{"compound": "Nb4W3", "space_group": "R-3m", "system": "(0001) facet, 6.5-Å-thick slab", "method": "HISS+SOC", "DOS within ~0.2 eV of EF [states/eV per atom]": 0.999}
{"compound": "WPt5", "space_group": "R32", "system": "neutral W vacancy, 24 atoms/cell", "method": "HSE", "DOS within ~0.4 eV of EF [states/eV per atom]": 0.671}
{"compound": "PbTe2", "space_group": "I4/mcm", "system": "(100) facet, 13.8-Å-thick slab", "method": "MS1", "IP [eV]": 4.72}
{"compound": "Ni5Si2", "space_group": "Cccm", "system": "(110) facet, 10.0-Å-thick slab", "method": "r2SCAN-L", "DOS within ~0.2 eV of EF [states/eV per atom]": 0.701}
{"compound": "V2Pt3Se5Te5", "space_group": "P1", "method": "vdW-DF-C09", "DOS within ~0.4 eV of EF [states/eV per atom]": 0.515, "spin polarisation of the electronic states near the Fermi level [%]": 45.25, "largest single-site spin moment (m_max) [μB]": 1.325}
{"compound": "Ga5As4Sb", "space_group": "I-4", "system": "Pb substituting for Ga (next to 4 As), 1 in 20", "method": "r2SCAN+rVV10", "remark": "doubtful: it includes the strain energy of another functional's geometry", "substitution energy E_sub [eV]": 1.72}
{"compound": "Pt6Ni5Si", "space_group": "Cmmm", "system": "(010) facet, 17.3-Å-thick slab", "method": "r²SCAN", "remark": "doubtful", "DOS within ~0.2 eV of EF [states/eV per atom]": 0.945, "spin polarisation of the electronic states near the Fermi level [%]": -63.87}
{"compound": "CaRhP", "space_group": "P213", "system": "(001) facet, 9.2-Å-thick slab", "method": "GGA-PBEsol", "surface energy σ [J/m2]": 1.43}
{"compound": "MnRhCoSi", "space_group": "F-43m", "system": "(110) facet, 8.1-Å-thick slab", "method": "MACE-MPA-0 (machine-learned potential)", "surface energy σ [J/m2]": 1.80}
{"compound": "MgLaAu2Zn2", "space_group": "P-3m1", "system": "(10-10) facet, 3.9-Å-thick slab", "method": "AM05", "electron work function [eV]": 3.73}
{"compound": "GaAl3N2P2", "space_group": "P3m1", "system": "In substituting for Ga, 1 in 4", "method": "optB86b-vdW", "remark": "doubtful: it includes the strain energy of another functional's geometry", "substitution energy E_sub [eV]": 0.57}
{"compound": "ZnInF6", "space_group": "R-3", "system": "(11-20) facet, 5.3-Å-thick slab", "method": "r2SCAN+rVV10+SOC", "DOS within ~0.2 eV of EF [states/eV per atom]": 1.021}
{"compound": "Ta3Mo2Fe", "space_group": "P4/mmm", "system": "(101) surface, 9.0 Å film", "method": "HSE", "electron work function [eV]": 3.58}
{"compound": "MgCdZnTe3", "space_group": "Imm2", "system": "(010) surface, 11.2 Å film", "method": "HISS", "theoretical E_gap [eV]": 2.86}
{"compound": "Zr2TiNb2N5", "space_group": "I4mm", "system": "N-site C (next to 2 Nb and 4 Zr), 1 out of 25", "method": "HSE", "remark": "doubtful: it includes the strain energy of another functional's geometry", "substitution energy E_sub [eV]": 1.22}
{"compound": "Au2Cu2Sn", "space_group": "P4/mbm", "system": "(100) facet, 10.4-Å-thick slab", "method": "SG4", "DOS within ~0.2 eV of EF [states/eV per atom]": 0.318}
{"compound": "InSiS3", "space_group": "P-31m", "system": "sheet, 2 layers", "method": "HSE12s", "theoretical minimum direct band gap [eV]": 2.951}
{"compound": "IrNi3Se8", "space_group": "P-3m1", "method": "rVV10", "formation energy from the elements [eV atom⁻¹]": -0.26}
{"compound": "cubic K2GeF6", "system": "(110) facet, 5.8-Å-thick slab", "method": "r²SCAN", "theoretical minimum direct band gap [eV]": 7.484}
{"compound": "Mg2PbSe2Te", "space_group": "Cmc21", "method": "r²SCAN", "reciprocal of the direction-averaged inverse hole effective mass [m_0]": 1.314, "arithmetic mean of the Voigt and Reuss shear moduli [GPa]": 9.36, "polycrystalline Young's modulus (Hill) [GPa]": 25.97, "Poisson's ratio (Hill)": 0.387, "isotropic aggregate VP [km s⁻¹]": 3.283, "shear sound speed (polycrystalline) [km s⁻¹]": 1.408}
{"compound": "In4Ga3P7", "space_group": "R3m", "system": "P-site Ge (site 7 of 7), 1 out of 21", "method": "GGA-PBEsol", "remark": "doubtful: it relaxed to a cell whose proportions differ from the given one's by over 8%", "substitution energy E_sub [eV]": 1.37}
{"compound": "orthorhombic SiS2", "space_group": "Ibam", "system": "Si-site Mg, 1 out of 12", "method": "r2SCAN+D3(BJ)", "total spin moment per cell [μB]": 2, "largest single-site spin moment (m_max) [μB]": 0.203}
{"compound": "Sr2IrGe", "space_group": "Amm2", "method": "vdW-DF2", "DOS within ~0.2 eV of EF [states/eV per atom]": 0.562, "Fermi velocity averaged over the Fermi surface [10⁵ m/s]": 4.033}
{"compound": "La4InTe3", "space_group": "I4/mmm", "method": "r2SCAN+SOC", "DOS within ~0.2 eV of EF [states/eV per atom]": 0.399}